Calculated properties

Within DFT (PBEsol), the (110) surface of V2WTi (Fm-3m) (6.5 Å film) is found to have a specific surface energy of 2.62 J m-2.
Within revPBE, the (101) surface of Bi2O2Se (I4/mmm) (11.1 Å film) (remark: doubtful: it includes the strain energy of another functional's geometry) is found to have a specific surface energy of 0.21 J m-2.
Within DFT-LDA, LaYGa2O6 (I-42m) is found to have a directional harmonic mean hole mass ⟨1/m$_{h}$*⟩⁻¹ of 0.979 m_e.
H$_{\mathrm{i}}^{×}$ in Si$_{3}$Ge$_{2}$Sn (P3m1) (24-atom host supercell) was studied in DFT (PBEsol), where its maximum atomic displacement in the host lattice equals 0.614 Å.
Within MACE-MPA-0 (machine-learned potential), the (100) HfZrCN surface (Pmn2$_{1}$) (film 4.8 angstroms in thickness) is found to have a specific surface energy of 2.70 J m-2.
Within LAK, a neutral Nb-on-Li antisite in NaLiNb2O6 (R3) (40-atom cell) (remark: doubtful: the moment doesn't fit the electron count, so bands are partly filled on this k-mesh) is found to have a calculated largest energy gap near the Fermi level of 2.491 eV and a calculated energy gap between occupied and unoccupied states of 0.000 eV.
the (110) Heusler Ni$_{2}$MnSn surface (film 6.3 angstroms in thickness) was studied in DFT (PBEsol), where its D(E) averaged from about 0.2 eV below to about 0.2 eV above E$_{F}$ equals 0.598 states/eV per atom, its spin polarisation in the vicinity of the Fermi level equals -14.96 % and its maximum local spin moment equals 3.656 μB.
When bulk LiTaO3 (R3c) is measured, the smallest direct gap is 4.9 eV (298 K). Within HSE06@PBE, the (11-20) surface of ferroelectric LiTaO3 (R3c) (7.7 Å film) is found to have a calculated direct gap E$_{g}$,dir of 4.949 eV.